Computed values

clean Mo(110) surface, surface Mo atom (bonded to 10 Mo, and to C of the adsorbate; 0.1 Å above the adsorbate-free surface's top heavy atom) beside intact adsorbed 1,3-dimethylimidazol-2-ylidene, areal coverage of 0.89 per square nanometer / r2SCAN+rVV10 / shortest bond length Mo-Mo 2.63 Å / longest bond length Mo-Mo 3.23 Å / bond length Mo-C (to the adsorbate) 2.12 Å